Relaxed structures from a DFT study of cleavage through a sheet of interstitial H in the (0001) plane of Ru (P63/mmc); 5.26 H per nm² or 1 per 3 primitive cells of the plane, neutral cell, cut between atomic planes 2.13 Å apart

They can include metastable forms, forms that only their symmetry keeps from distorting, and reference structures, such as a clean host or a free molecule. Many lattices were held, and may come from another functional. Learned potentials proposed many of the starting structures, and made any amorphous part.

A slab (1 H and 24 Ru atoms), relaxed in r2SCAN with the first 6 atoms held:
25
Lattice="4.0563 -2.3419 0 4.0563 2.3419 0 0 0 27.4" pbc="T T F"
Ru 2.705 -1.561 12.641
Ru 1.353 0.78 12.641
Ru 4.057 0.78 12.641
Ru 1.353 -0.781 14.771
Ru 4.057 -0.781 14.771
Ru 2.705 1.561 14.771
Ru 1.353 -0.781 6.309
Ru 4.057 -0.781 6.309
Ru 2.705 1.561 6.311
Ru 2.705 -1.56 8.359
Ru 1.352 0.78 8.359
Ru 4.058 0.78 8.359
Ru 1.353 -0.781 10.495
Ru 4.057 -0.781 10.495
Ru 2.705 1.561 10.496
Ru 2.705 -1.561 16.918
Ru 1.352 0.78 16.918
Ru 4.057 0.78 16.918
Ru 1.353 -0.781 19.033
Ru 4.057 -0.781 19.033
Ru 2.705 1.561 19.057
Ru 2.705 -1.548 21.114
Ru 1.341 0.774 21.114
Ru 4.068 0.774 21.114
H 2.705 1.561 22.17

A slab (1 H and 24 Ru atoms), relaxed in r2SCAN with the first 6 atoms held:
25
Lattice="4.0563 -2.3419 0 4.0563 2.3419 0 0 0 27.4" pbc="T T F"
Ru 2.705 -1.561 12.641
Ru 1.353 0.781 12.641
Ru 4.057 0.781 12.641
Ru 1.353 -0.781 14.771
Ru 4.057 -0.781 14.771
Ru 2.705 1.561 14.771
Ru 1.354 -0.781 6.311
Ru 4.057 -0.779 6.311
Ru 2.704 1.561 6.311
Ru 2.705 -1.561 8.36
Ru 1.353 0.781 8.36
Ru 4.057 0.781 8.36
Ru 1.352 -0.78 10.495
Ru 4.057 -0.782 10.495
Ru 2.706 1.562 10.495
Ru 2.702 -1.56 16.916
Ru 1.356 0.782 16.916
Ru 4.057 0.777 16.916
Ru 1.347 -0.777 19.045
Ru 4.057 -0.788 19.045
Ru 2.711 1.565 19.045
Ru 2.693 -1.554 21.113
Ru 1.365 0.787 21.113
Ru 4.057 0.767 21.113
H 0.001 0 22.171

A periodic cell of the crystal with a sheet of the guest (Ru24H), relaxed in r2SCAN:
{"group": "P31m", "cell": {"a": 4.684, "c": 17.146}, "sites": [["H", "1a", 0, 0, 0.0327], ["Ru", "1a", 0, 0, 0.1883], ["Ru", "1a", 0, 0, 0.4373], ["Ru", "1a", 0, 0, 0.6864], ["Ru", "1a", 0, 0, 0.9312], ["Ru", "2b", "1/3", "2/3", 0.1896], ["Ru", "2b", "1/3", "2/3", 0.4377], ["Ru", "2b", "1/3", "2/3", 0.6866], ["Ru", "2b", "1/3", "2/3", 0.9356], ["Ru", "3c", 0, 0.6451, 0.0645], ["Ru", "3c", 0, 0.6647, 0.8109], ["Ru", "3c", 0, 0.6668, 0.5619], ["Ru", "3c", 0, 0.6669, 0.3129]]}

A periodic cell of the crystal with a sheet of the guest (Ru24H), relaxed in r2SCAN:
{"group": "P-31m", "cell": {"a": 4.684, "c": 17.118}, "sites": [["H", "1a", 0, 0, 0], ["Ru", "6k", 0, 0.3333, 0.5623], ["Ru", "6k", 0, 0.3334, 0.313], ["Ru", "6k", 0, 0.3336, 0.8114], ["Ru", "6k", 0, 0.3378, 0.0644]]}
